Simulation summary

Within r²SCAN+rVV10, initially bare rutile TiO2(110), after adsorbing 2.6 HF per nm² (1.15 nm² cell) (remark: a rebuilt layer, which a real surface needn't reach; sensitive to the slab's thickness) is found to have a shift of the vacuum level from the unmodified surface (against the potential deep in the slab) of 0.08 eV.
Within ωB97X-D3(BJ), gaseous pyrazine⁺ (doublet, cation of: pyrazine) is found to have a C-H bond length of 1.087 Å, a C-C bond length of 1.430 Å and a C-N bond length of 1.299 Å.
Within DFT (r2SCAN), the V_O defect in Hf1 O4 Zr1 in Pc (polar orthorhombic phase, alternating Hf/Zr (001) layers, charge state 0, O site coordinated by 2 Hf (2.12–2.24 Å) and 2 Zr (2.15–2.26 Å)) (remark: the vacancy's electrons may be shared out unevenly) is found to have a Bader charge of Hf (one atom 2.1 Å from the defect's centre) of 2.39 e, a Bader charge of Zr (one atom 2.1 Å from the defect's centre) of 2.07 e, a Bader charge of Hf (one atom 2.2 Å from the defect's centre) of 2.47 e, a Bader charge of Zr (one atom 2.3 Å from the defect's centre) of 2.51 e, a Bader charge of O (one atom 2.4 Å from the defect's centre) of -1.36 e and a Bader charge of O (mean over 2 atoms 2.5 Å from the defect's centre) of -1.35 e.
The C_Ge defect in Ge4 S1 Se3 in P-1 (ordered alloy, Wyckoff position 2i, coordinated by 3 Se at an average distance of 2.55 Å) was studied in DD-RSH-CAM, where its transition level above valence band (+1/0) equals 0.62 eV and its transition level below conduction band (+1/0) equals 0.80 eV.
Within ωB97M(2)//PBE0-D3(BJ), the gas-phase reaction S(OEt)2 → SH(OEt) + MeCHO (remark: not checked against measurements) is found to have a reaction enthalpy at 298 K of 17.9 kJ/mol.
Within DFT (r2SCAN), Ge in Fd-3m (under [211] uniaxial tensile stress) is found to have a transverse strain (along [01-1], at 1% tensile strain) of -0.2 %, a transverse strain (along [01-1], at 2.5% tensile strain) of -0.5 %, a transverse strain (along [01-1], at 5% tensile strain) of -0.9 %, a transverse strain (along [01-1], at 7.5% tensile strain) of -1.2 %, a transverse strain (along [01-1], at 10% tensile strain) of -1.5 % and a transverse strain (along [01-1], at 12.5% tensile strain) of -1.8 %.
Within B2GP-PLYP-D3(BJ)//ωB97X-D3(BJ), the gas-phase dissociative electron attachment e⁻ + OsCl → Os⁻ + Cl (remark: not checked against measurements; includes a large, rough spin-orbit shift) is found to have a thermochemical threshold energy at 0 K of 2.64 eV.
Within hybrid DFT (HSE06), Ge_Sn in free-standing monolayer SnO (remark: a lower bound, as the guest's own compounds aren't counted; not checked against measurements) is found to have a formation energy when neutral (Sn-rich, with Ge from diamond-structure Ge) of 0.35 eV and a formation energy when neutral (O-rich, with Ge from diamond-structure Ge) of -2.00 eV.
Within DFT (r2SCAN), an O vacancy (charge +1) in amorphous oxide with a metal composition of In:Ga:Zn = 1:2:1 (remark: not checked against measurements; a learned potential made the glass; such forms are almost never the stable ones; some sites may ionize in a larger cell; some sites aren't minima in HSE06) is found to have a standard deviation of the whole ESR pattern from In, Ga and H hyperfine splittings (mean over 33 sites) of 191.1 mT, a standard deviation of the whole ESR pattern from In, Ga and H hyperfine splittings (lowest of 33 sites) of 24.6 mT, a standard deviation of the whole ESR pattern from In, Ga and H hyperfine splittings (highest of 33 sites) of 712.6 mT and a scatter (1σ) of the standard deviation of the whole ESR pattern from In, Ga and H hyperfine splittings (over 33 sites) of 182.1 mT.
Within LAK on r²SCAN geometries, an O vacancy holding one H (charge 0; as H on metal; the missing O was bonded to 1 In and 2 Ga; nearest metals Ga at 1.8 Å, Ga at 1.9 Å, In at 2.2 Å, Ga at 3.5 Å and Ga at 3.8 Å) in amorphous In-Ga-Zn oxide (In:Ga:Zn = 2:3:1) (remark: not checked against measurements; a learned potential made the glass; this form is never the stable one in HSE06) is found to have a standard deviation of the whole ESR pattern from In, Ga and H hyperfine splittings of 65.7 mT, a standard deviation of the whole ESR pattern from In, Ga and H hyperfine splittings (without the nucleus that adds most) of 26.8 mT and a participation ratio of the spin (as a share of a cell of about 170 atoms) of 0.048.
the solution-phase Si-Si bond oxidation of SiH2(OH)-SiH3 (Si cluster model, oxidizer: H2O2, solvent: water) (3 additional explicit water molecules, 1 M etchant, stepwise oxidation) was studied in LC-ωPBE-D3(BJ)/SMD//B3LYP-D4 (remark: this method missed its lab check), where its Gibbs energy of the reactant complex relative to the separated reactants (25 °C) equals 24.9 kJ/mol, its Gibbs energy of the first transition state relative to the separated reactants (Si-O forms and 2 H transfers, 25 °C) equals 75.1 kJ/mol, its Gibbs energy of the first intermediate relative to the separated reactants (adduct, 25 °C) equals 76.6 kJ/mol, its Gibbs energy of the second transition state relative to the separated reactants (2 H transfers, 25 °C) equals 74.1 kJ/mol, its Gibbs energy of the second intermediate relative to the separated reactants (adduct, 25 °C) equals 40.2 kJ/mol and its Gibbs energy of the third transition state relative to the separated reactants (Si-O forms, Si-Si breaks, O-O breaks and H transfer, 25 °C) equals 109.3 kJ/mol.
a short-circuited capacitor of tetragonal P4mm BaTiO3(001) with Rh-terminated RhAl(001) electrodes (monodomain ferroelectric of 17 cation planes with BaO terminations, CsCl-type RhAl epitaxially strained to it, atomically sharp interfaces) was studied in PBEsol on r²SCAN+rVV10 geometries (remark: not checked against measurements; the electrode is strained by up to 5.7%), where its out-of-plane electric field in the film (negative if it opposes the polarization) equals 0.3 MV/cm.
charge-compensated Lu-doped tetragonal Hf0.5Zr0.5O2 (P42/nmc) with Lu on 12.5% of cation sites and vacancies on 3.12% of O sites (relaxed lattice parameters and positions (zero stress), one Hf14Zr14Lu4O62 SQS, no configurational averaging) was studied in HSE06 on r²SCAN+rVV10 geometries (remark: not checked against measurements), where its highest filled level relative to the polar Pca21 phase's (aligned at the anions) equals -0.04 eV and its lowest empty level relative to the polar Pca21 phase's (aligned at the anions) equals 0.24 eV.
An In atom (neighbours O at 2.19, 2.20, 2.21, 2.22, 2.24 and 2.33 Å; nearest metal Zn at 3.02 Å; 4.65 Å from the defect) at an O vacancy (charge +1; the missing O was bonded to 3 In and 1 Zn; nearest metals In at 2.2 Å, In at 2.2 Å, Zn at 2.7 Å, In at 2.8 Å and Zn at 3.7 Å) in amorphous oxide with a metal composition of In:Ga:Zn = 10:1:1 was studied in LAK on r²SCAN geometries (remark: a learned potential made the glass; this form is never the stable one in HSE06), where its net s spin on the atom (in its PAW sphere) equals 0.004 electrons, its net p spin on the atom (in its PAW sphere) equals 0.004 electrons and its net d spin on the atom (in its PAW sphere) equals 0.002 electrons.
Within DFT (r2SCAN), C migration by the vacancy mechanism in cubic Y2O3 in Ia-3 (path: the lowest for long-range travel, on O's site, paired with a vacancy of O, charge 0) (remark: a rival form or path lies close; not checked against measurements) is found to have a migration barrier at a hydrostatic volume change of -1.5% of 2.711 eV, a migration barrier at a hydrostatic volume change of +1.5% of 2.449 eV, a migration barrier at -2% biaxial strain in the (001) plane in the most favourable orientation of 2.814 eV, a migration barrier at +2% biaxial strain in the (001) plane in the most favourable orientation of 2.293 eV, a migration barrier at -1% strain under uniaxial stress along [110] in the most favourable orientation of 2.677 eV and a migration barrier at +1% strain under uniaxial stress along [110] in the most favourable orientation of 2.518 eV.
Within r²SCAN ΔSCF on r²SCAN+rVV10 geometries, a surface Al atom (bonded to 6 Ni and 4 Al, and to F of the adsorbate; 0.1 Å above the adsorbate-free surface's top heavy atom; one of 2 alike) beside reacted XeF2 (split into Xe (with no bond to the surface) and 2 × F (on Al)) on clean NiAl(110) slab (at a coverage of 1.08/nm²) (remark: its lab check passed, but had no case like this; other products may be lower) is found to have a core-level Al 2p3/2 binding-energy shift (relative to the substrate's own line) of 0.51 eV, an initial-state part of the Al 2p3/2 shift (relative to the substrate's own line) of 0.68 eV and a final-state (screening) part of the Al 2p3/2 shift (relative to the substrate's own line) of -0.17 eV.
Within hybrid DFT (HSE06), interstitial H near the interface of SiO2 on Si0.5Ge0.5(001) strained to Si (8.4 Å from interface 1 toward the Si0.5Ge0.5 bulk, bonded to 1 Ge and 1 Si when q = +1, to 1 Si when q = -1) (remark: one site in one model; one charge is only metastable; this method missed its lab check) is found to have a transition level above valence band of Si0.5Ge0.5 (0/-1) of -0.05 eV, a transition level below conduction band of Si0.5Ge0.5 (0/-1) of 0.79 eV, a transition level above valence band of amorphous SiO2 (0/-1) of 3.91 eV and a transition level below conduction band of amorphous SiO2 (0/-1) of 3.56 eV.
An O atom (neighbours In at 2.04 Å (which has 5 O), In at 2.07 Å (3 O), In at 2.13 Å (5 O); 2.86 Å from the defect) at an O vacancy (charge +1; the missing O was bonded to 1 In and 2 Zn; nearest metals In at 1.7 Å, Zn at 2.1 Å, Zn at 2.7 Å, In at 3.6 Å and In at 3.6 Å) in amorphous indium zinc oxide with an atomic In:Zn ratio of 5:1 was studied in DFT (r2SCAN) (remark: a learned potential made the glass; this form is never the stable one in HSE06), where its net s spin on the atom (in its PAW sphere) equals 0.005 electrons and its net p spin on the atom (in its PAW sphere) equals 0.051 electrons.
the reaction Cu(hfac)(vtms)* → Cu(vtms)* + hfac* on Al-terminated θ-CuAl2(001) precovered with 5.5 CH3 per nm² (1.83 nm² cell, hfac: hexafluoroacetylacetonate, vtms: vinyltrimethylsilane, SiC5H12) was studied in RPBE//rev-vdW-DF2 (remark: the surface itself rearranges; the layer rearranges into a higher form than its reference, and a lower one may exist), where its energy of the transition state relative to the gas-phase reactant equals 1.46 eV and its energy of the transition state less that on the clean surface, both relative to the gas equals 2.61 eV.
The Ge_i defect in CuAu-type InGaAs2 (ordered alloy, lowest-energy configuration along the migration path) was studied in DFT (r2SCAN) (remark: a rival form or path lies close; not checked against measurements), where its lowest principal value of the elastic dipole (positive if it expands the crystal) (charge +2, Fermi level at the valence band top) equals 9.1 eV, its middle principal value of the elastic dipole (positive if it expands the crystal) (charge +2, Fermi level at the valence band top) equals 13.6 eV and its highest principal value of the elastic dipole (positive if it expands the crystal) (charge +2, Fermi level at the valence band top) equals 13.6 eV.
Within rev-vdW-DF2, SiF3I surface species on a TaSi2(10-12) slab with silicon termination is found to have a longest F-Si bond length within the adsorbate of 1.59 Å and a Si-I bond length within the adsorbate of 2.41 Å.
Within PBE0-D3(BJ)//ωB97X-D3(BJ), the gas-phase reaction e + AlH(NH3) → NH3⁺ + AlH + 2e (remark: not checked against measurements) is found to have a thermochemical threshold energy at 0 K of 10.60 eV.
Within DFT (r2SCAN), the (C_O + H_i) complex in monoclinic ZrO2 (charge +1, at a 3-fold site of O, C1 symmetry, atom: the defect's H, with 1 C and 1 Zr as neighbours) is found to have an on-site force constant (stiffest axis, with all other atoms held) of 33.2 eV/Å², an on-site force constant (middle axis, with all other atoms held) of 6.35 eV/Å², an on-site force constant (softest axis, with all other atoms held) of 1.56 eV/Å² and a harmonic zero-point energy with H less that with D of 87 meV.
Within PBE0-D3(BJ)//ωB97X-D3(BJ), dissociative electron ionisation of an isolated SbBr2 molecule giving neutral SbBr, Br⁺ and 2 outgoing electrons (remark: not checked against measurements) is found to have a thermochemical threshold energy at 0 K of 14.47 eV.